{"formula": "BaCrF6 (barium chromium fluoride)", "sg": "Fm-3m, cubic", "case": "spin-parallel state", "xc": "DFT (LDA)", "net spin moment [μ_B/atom]": 0.25}
{"formula": "C2Br6Zn", "sg": "P2_1/c, monoclinic", "case": "P = 2 GPa", "xc": "rVV10", "me* [mₑ]": 0.86}
{"formula": "PbGe2Si5", "sg": "Pmm2", "xc": "TASK", "median energy of optical excitations [eV]": 4.160}
{"formula": "Pt3Ni3Cd2", "sg": "Pmmm", "xc": "DFT-r2SCAN", "B0 [GPa]": 181}
{"formula": "CuNi5Zn2 intermetallic", "sg": "I4/mmm, tetragonal", "case": "same cell size and shape as CuNi5Al2", "xc": "HSEsol", "net spin moment [μ_B/atom]": 0.27}
{"formula": "GaAl3N2Sb2", "sg": "Pm", "xc": "PET-OMat-S (machine-learned potential)", "remark": "doubtful: it includes the strain energy of another functional's geometry", "formation enthalpy [eV per atom]": -0.32}
{"formula": "tristrontium diarsenide", "sg": "P-3m1, trigonal", "xc": "DFT-PBEsol", "me* [mₑ]": 0.42}
{"formula": "ZrSnPtSe6", "sg": "P3m1", "xc": "HSE06+D3", "calculated band-gap energy [eV]": 0.58}
{"formula": "Cu3Au-type InNi3", "case": "[110], [001] shear strain component = +5.4%", "xc": "rVV10", "mean density of states in a window of roughly ±0.2 eV centred on EF [states/eV per atom]": 1.022, "mean Fermi velocity ⟨vF⟩ [10⁵ m/s]": 2.278, "near-EF spin polarization [%]": -51.49, "largest on-site spin moment [μB]": 0.261, "strain energy [meV per atom]": 11.00, "shear stress σs [GPa]": 4.906}
{"formula": "Rh2Pd3 intermetallic", "sg": "R-3m, rhombohedral", "case": "P = 8 GPa", "xc": "DFT-PBEsol", "mean atomic volume [Å^3/atom]": 13.7}
{"formula": "Sc2CoAs (scandium cobalt arsenide)", "sg": "Amm2, orthorhombic", "case": "under biaxial strain of +2.4% in the (010) plane, other dimensions fixed", "xc": "DFT-HSE06", "strain energy [meV per atom]": 17.05, "mean in-plane stress (negative in compression) [GPa]": 6.273}
{"formula": "Ta5W2 intermetallic", "sg": "C2/m, monoclinic", "xc": "EAM (force field)", "mean atomic volume [Å^3/atom]": 17.3}
{"formula": "ordered PtSe1.6Te0.4", "sg": "P3m1, trigonal", "xc": "DFT-HSE06", "remark": "doubtful: it includes the strain energy of another functional's geometry", "formation enthalpy [eV per atom]": -0.46}
{"formula": "K3Na2AuO2Te", "sg": "P-4m2", "xc": "DFT-PBEsol", "harmonic mean of the directional hole effective masses [mₑ]": 1.384, "Voigt–Reuss–Hill shear modulus [GPa]": 11.79, "Young's modulus (Voigt–Reuss–Hill average) [GPa]": 30.94, "C11 [GPa]": 47.14, "C12 [GPa]": 13.32}
{"formula": "ordered Cd0.8Hg0.2Se0.4Te0.6", "sg": "R3m, rhombohedral", "case": "ε_[11-20] = +2.4%, uniaxial", "xc": "DFT-HSE06", "calculated band-gap energy [eV]": 0.67}
{"formula": "CuCdAlO3", "sg": "Cm", "xc": "DFT-r2SCAN", "mean atomic volume [Å^3/atom]": 12.4}